{"compound": "wurtzite GaN", "space_group": "P63mc, #186", "system": "boron atom occupying a gallium lattice site adjacent to a beryllium interstitial defect (B_Ga–Be_i), charge +1, spin 1/2, about Cs symmetry, nucleus: Be with 3 N at 1.62 to 1.80 Å, 1 B at 1.89 Å and 3 Ga at 2.38 to 2.54 Å, part of the defect, 1.89 Å from the atom with the most spin", "method": "PBEsol on HSE06 geometries", "remark": "this charge is never the stable one", "isotropic ⁹Be hyperfine coupling a [MHz]": 0.21, "axial ⁹Be hyperfine coupling b (A∥ = a + 2b) [MHz]": -0.64, "quadrupole coupling eQVzz/h of ⁹Be [MHz]": -1.19, "net spin on the atom (in its Voronoi cell) [electrons]": 0.024}
{"compound": "hexagonal BN", "system": "beryllium atom occupying a boron lattice site adjacent to a beryllium atom occupying a boron lattice site (BeB–BeB), at the measured lattice, charge -1, spin 1/2, about C2 symmetry, nucleus: Be with 3 N at 1.55 to 1.58 Å, part of the defect, 1.58 Å from the atom with the most spin, mean of 2 alike", "method": "HSE06 hybrid DFT", "isotropic ⁹Be hyperfine coupling a [MHz]": 3.67, "axial ⁹Be hyperfine coupling b (A∥ = a + 2b) [MHz]": -2.09, "quadrupole coupling eQVzz/h of ⁹Be [MHz]": 2.36, "field-gradient asymmetry η": 0.46, "net spin on the atom (in its Voronoi cell) [electrons]": 0.018, "net s spin on the atom (in its PAW sphere) [electrons]": -0.003}